Calculated properties

BAs (F-43m), Si on As's site at the coherent twin boundary on (111), a rotation twin, charge -1 / r2SCAN (VASP) / Q_Bader(Si), site nearest the fault plane: 2.0 e / minimum Si–B separation for the site nearest the fault plane: 2.034 Å / off-site shift Δr(Si) at the site closest to the fault: 0.00 Å / Q_Bader(Si), far from the fault: 2.0 e / d_min(Si–B) far from the fault: 2.033 Å / distance of the Si atom from its ideal site in the bulk-like region far from the fault: 0.00 Å
the Si adatom on Pd/Si-terminated Fe2P-type Pd2Si(0001), ideal cut, lowest-energy termination / RPBE (remark: the same calculation in r2SCAN missed its lab check on pure metals' adatoms; the crystal distorts easily, so it may depend on the cell) / Em: 0.98 eV / activation energy for diffusion (formation + migration), stoichiometric crystal at 300 °C: 1.61 eV
a-InGaZnO4 at a low density of 5.53 g/cm³, O atom (neighbours Ga at 1.84 Å (which has 4 O), Ga at 1.85 Å (4 O), Zn at 2.05 Å (5 O); 3.44 Å from the defect) at an O vacancy (charge 0; the missing O was bonded to 2 In and 1 Ga; nearest metals In at 1.5 Å, In at 2.0 Å, Ga at 2.9 Å, Ga at 3.2 Å and In at 3.2 Å) / r2SCAN ΔSCF (remark: not checked against measurements; a learned potential made the glass) / O 1s XPS binding energy shift vs. the mean over O atoms in the defect-free film: -0.07 eV
MoSi2(10-11) surface reaction SiCl4* → SiCl3* + Cl* (hexagonal crystal structure, Si-terminated slab) / r2SCAN+rVV10//rev-vdW-DF2 (remark: the same calculation in rev-vdW-DF2 missed its lab check) / forward activation barrier from the adsorbed reactant: 0.92 eV / transition-state energy relative to the gas-phase reactant: 0.48 eV
the reaction Al(CH3CH(CH2)CH3)F2* → AlF2* + CH3CH(CH2)CH3* on Al/Ni-terminated NiAl(110) / r2SCAN+rVV10//rev-vdW-DF2 (remark: this method puts whole depositions too far uphill) / ΔrE for separately adsorbed species: 0.63 eV
non-crystalline In–Ga–Zn oxide with [In]:[Ga]:[Zn] = 2:2:1, O atom (bonded to 2 Ga and 1 Zn; 3.62 Å from the defect) at interstitial H (charge -1; as H on metal; nearest metals In at 1.7 Å, Ga at 2.5 Å, Ga at 2.6 Å, Ga at 3.3 Å and Ga at 3.3 Å) / r2SCAN meta-GGA (remark: not checked against measurements; a learned potential made the glass; the structure isn't a minimum in HSE06; usually not the lowest form at this charge; without the cell's charged background, about 0.2 eV higher per unit of positive charge; with the core hole its sign may differ) / O 1s binding energy shift in the initial-state approximation, relative to the O mean in the pristine film: 0.47 eV / initial-state ΔBE(O 1s) vs. the same atom without the defect: 0.01 eV
[LaCl2(H2O)7]+ in water, capped square antiprismatic, singlet / ωB97M-V/SMD//B3LYP-D4 with 12 explicit outer waters (remark: a species often fell apart among outer waters) / total IAO charge of the explicit outer hydration shell: 0.28 e
Sb on a Si site at the Σ5 (210)[001] symmetric tilt grain boundary of CaF2-type NiSi2, on the most open Si site of the GB, 1 solute/1.30 nm² / r2SCAN meta-GGA (remark: not checked against measurements) / solute segregation energy, referenced to a substitutional site in bulk NiSi2 (negative values favour segregation): -1.00 eV
incorporated water (one molecule, as H2O or two hydroxyls) in amorphous In-Ga-Zn-O with [In]:[Ga]:[Zn] = 2:1:1, at a site beside a void where it rests at charge 0 as two hydroxyls, with O bonded to Zn at 1.97 Å, Zn at 2.04 Å, Ga at 2.08 Å, and O bonded to Zn at 2.01 Å, In at 2.23 Å, In at 2.35 Å, Fermi level at the conduction band minimum, against water vapour / r2SCAN meta-GGA (remark: a learned potential made the glass; not checked against measurements, and a related check on crystals missed; without dispersion; one site in one model; includes a lasting rearrangement of the glass) / energy required to form the defect in charge state 0: -1.06 eV
amorphous SiO2 (OH/Si = 1/6, modeled as Si36O75H6), reaction Si-OH + H2 → Si-H + H2O of one molecule with one Si-OH bond, on average for 3 bonds taken as representative / PBE0-D3(BJ) on r2SCAN+rVV10 geometries (remark: the same calculation in r2SCAN+rVV10 missed its lab check on reaction energies; the glass is a bond-switching model) / reaction energy E_rxn (w.r.t. the isolated molecule and bare glass, by-product outgassed, negative if downhill): 1.04 eV
the reaction Ru(Me-amd)2* + O* → Ru(Me-amd)* + CH3NC(CH3)(O)NCH3* on Ru(0001), Me-amd: N,N'-dimethylacetamidinate / harmonic transition-state theory on rev-vdW-DF2 (remark: this method missed its lab check on barriers; the saddle is only one stage's, and another may be higher; the barrier may be too low, as DFT didn't follow the whole path; DFT didn't follow the whole path) / 200 °C forward rate constant per site at unit coverages, log10(k/s⁻¹): -10.5 / 300 °C forward rate constant per site at unit coverages, log10(k/s⁻¹): -6.2 / 400 °C forward rate constant per site at unit coverages, log10(k/s⁻¹): -3.1 / log10 of the reverse reaction rate per site in s⁻¹ at unit coverages and 300 °C: 5.3
reaction [Cu(C2H7NO)(H2O)4]²⁺ + C2H7NO ⇌ [Cu(C2H7NO)2(H2O)2]²⁺ + 2 H2O in aqueous solution, ligand, in any protonation state: ethanolamine / r2SCAN-D4/SMD//B3LYP-D4 with no outer waters (remark: the same calculation in ωB97M-V/SMD missed its lab check; the method's mean absolute error on like measurements is 8.8 log units) / log10 of the complex formation constant at 25 °C: 8.6